With r²SCAN, we obtain for CrCo4Ga3 in P4/mmm (under 4 GPa pressure) an electronic DOS in a window of about ±0.2 eV centered on the Fermi energy of 0.401 states/eV per atom, a degree of spin polarisation around E_F of 55.43 %, a maximum site-projected spin moment of 1.765 Bohr magnetons and an orbital magnetic moment of the most magnetic element of -0.004 Bohr magnetons.

With r²SCAN, we obtain for PbRhF6 in R-3 a mean atomic volume of 15.1 Å³ per atom.

With HSE, we obtain for Mo2O2ICl7 in P1 (biaxially strained by -1.5% in the (100) plane) a calculated E_gap of 1.22 eV.

Calculations on Cd3Zn5S4Se4 in P3m1 (under 2 GPa pressure) with Stillinger-Weber (force field) yield a mean atomic volume of 22.4 Å³ per atom.

Calculations on PtNi3S6 in R-3 (12% unlike-species pairs, R-3 ordering) with r²SCAN yield a calculated density of 6.027 g/cm3, a mean NN distance of 2.303 Å, a cell parameter a of 5.878 Å and a unit-cell edge length c of 31.14 Å.

Calculations on BaSrCrSnO6 in F-43m (biaxially strained by +3% in the (001) plane) with MS0 yield a magnetic moment of 0.20 μ_B/atom.

With r²SCAN, we obtain for Al2F3 in C2/m a calculated density of 2.209 g/cm3, a mean NN distance of 1.811 Å, a b-axis length of 3.623 Å, a unit-cell edge length c of 6.996 Å, a conventional unit-cell parameter β of 105.3 deg and a ⟨d⟩ from the Al site to its 5 NNs of 2.207 Å.

With GGA-PBEsol, we obtain for Ti3MoGe2 in P-3m1 a calculated E_gap of 0.00 eV.

With MACE-MPA-0 (machine-learned potential), we obtain for BaCuSeO6 in P312 (remark: without LO-TO splitting) a highest Γ-point phonon frequency of 594 cm^-1.

With r²SCAN, we obtain for Zn6S3Se2Te in R3m a formation energy from the elements of -0.82 eV atom⁻¹.

Calculations on Ni6CuAgIn4 in I4/mmm with r²SCAN yield a mean atomic volume of 14.2 Å³ per atom.

Calculations on Zn2SSe in R3m with DFT-LDA yield a calculated min. direct gap of 1.286 eV.

Calculations on Al2NiAg3 in C2/m with r2SCAN+rVV10 yield a mean atomic volume of 15.2 Å³ per atom.

Calculations on KAg3S2 in R-3m with r²SCAN yield a calculated density of 5.089 g/cm3, a mean NN distance of 2.718 Å, a cell parameter a of 4.345 Å, a unit-cell edge length c of 25.55 Å and a mean distance between the Ag site and its first-shell neighbors of 2.755 Å.

Calculations on Sn7S5SeTe in R3m with MACE-MPA-0 (machine-learned potential) yield a formation energy from the elements of -0.39 eV atom⁻¹.

With Stillinger-Weber (force field), we obtain for Cd7HgSe7Te in P3m1 a lowest q = 0 optical phonon frequency ν_opt (minus sign if imaginary) of 23.11 cm^-1.